[r2SCAN+rVV10] chiolite Al3Na5F14: energy required to separate the solid into free neutral atoms = 4.89 eV per atom